formula & space group & case & functional & remark & result \\
\hline
hydroxylated m-HfO$_{2}$(-111) with 2.3 terminal and 2.3 bridging OH groups per nm² & - & band of the torsion of OH bonded to Hf (mixed with the Hf-O stretch of OH bonded to Hf; motion of the slab's own bonds; 2 modes per cell) at the reacting site before the step O-H* + MoF6 → O-MoF5* + HF, 1.3 nm² per periodic cell & PBEsol & such values missed their lab check in r2SCAN+rVV10; other bonds also changed, which the equation doesn't show; less sure, as it couples to atoms that were held & intensity-weighted mean harmonic frequency 527 1/cm \\
polar orthorhombic (Pca21) Hf0.5Zr0.5O2 with Sr on 3.12% of the cation sites and compensating vacancies on 1.56% of the O sites & - & (111) film at -1% biaxial strain, one quasi-random Zr16Hf15SrO63 cell, uniform polarization reversal with the polar and spacer layers swapping roles & PBEsol & not checked against measurements & energy barrier to polarisation reversal, ΔE$_{b}$ 53.4 meV per formula unit; E$_{reversed}$ − E$_{initial}$ (dopants fixed in place) 25.0 meV per formula unit; P$_{s}$ = ΔP/2 along the c axis 51.0 μC cm⁻² \\
Al$_{3}$Ru$_{2}$ & I4/mmm & Co dopant on a Ru site, rich limits from the elemental reference phases or the onset of spontaneous vacancy formation, neglecting secondary compound phases & PBEsol on r2SCAN geometries & not checked against measurements & heat of solution of bulk cobalt at the Ru-rich limit 0.41 eV; heat of solution of bulk cobalt at the Al-rich limit -1.26 eV \\
alpha-quartz GeO$_{2}$ & - & F-F pair (F$_\text{O}$–F$_\text{O}$), charge +1, spin 1/2, about C1 symmetry, nucleus: Ge with 4 O at 1.73 to 1.74 Å, 3.39 Å from the atom with the most spin & HSE06 & this charge is never the stable one; the sign means little, as η is near 1 & ⁷³Ge quadrupolar coupling constant 16.1 MHz; η$_{Q}$ 0.99 \\